According to HSE06, the (105) surface of Cu2HgO4 (I41/amd) (ending in Cu (out of 3 Cu) over 2 O (out of HgO3) and Cu, from the bulk band edges) has an electron affinity χ of 5.89 eV.
At the r2SCAN with HSE06 band edges level, Cu vacancy in CuNbS3 (Pnma) (in the growth that favours it most) (remark: further charges may be stable) shows a defect formation energy with E_F halfway between the VBM and CBM of 0.92 eV.
According to RPA+ on r2SCAN's orbitals, N hopping between interstitial positions in GaSb (net charge 0, unpaired electrons: 1) (remark: The search reached its limit of time before it had tried every likely hop, so a lower path is likelier than usual; The final single points moved r2SCAN's barrier by +0.23 eV, so it depends on the k-points, or on which electronic state a run finds; r2SCAN's gap at that k-point is only 0.47 eV in one structure, and the RPA is unsure at small gaps; The program warned of lost_moment) has an energy barrier for migration in three dimensions of 0.68 eV.
According to r2SCAN with HSE06 band edges, substitutional O on the N site (O_N) in ordered Ga0.75Al0.25N (Pm) (1b position, fractional coordinates 0.87, 0.5, 0.16) has a (+/0) charge transition level above the VBM of 3.68 eV and a (+/0) charge transition level below the CBM of 0.04 eV.
At the r2SCAN with HSE06 band edges level, substitutional Si on the Al site (Si_Al) in Y4Al2O9 (P21/c) (site 4e, (x, y, z) = (0.46, 0.17, 0.12), μ limit with the lowest defect E_form) (remark: further charges may be stable) shows a defect formation energy of the +1 charge state for E_F at the valence band edge of -4.44 eV.
According to r2SCAN, a neutral vacancy on the Si sublattice (v_Si) in VNiSi (Pnma) (μ_Si at the Si-rich limit) has a formation energy of 3.54 eV.
According to PBE0, substitutional F on the O site paired with substitutional C on the O site (F_O–C_O) in monoclinic Ga2O3 has a (+/−) charge transition level above the VBM of 3.52 eV.
At the r2SCAN with HSE06 band edges level, Sn on Bi's site in BiInO3 (Pna21) shows a zero-phonon energy for hole capture at a centre of charge -1 of 2.15 eV, a relaxation energy for hole capture in charge state -1 of 1.00 eV, an average phonon energy for hole capture in charge state -1 of 45 meV, a lower bound on the HR factor for hole capture at charge -1 of 22.2, a classical barrier height E_b for nonradiative h⁺ capture at q = -1 of 0.33 eV and an emission peak energy for radiative hole capture in charge state -1 of 1.15 eV.